{"formula": "CuF₄Pb(010) surface", "sg": "C2/m", "case": "8.6 Å thick layer", "xc": "LDA+U", "remark": "doubtful: it includes the strain energy of another functional's geometry", "surface energy [J/m2]": 0.66}